AsTeSe2 (P1) | optB86b-vdW | energy of formation: 0.01 eV/atom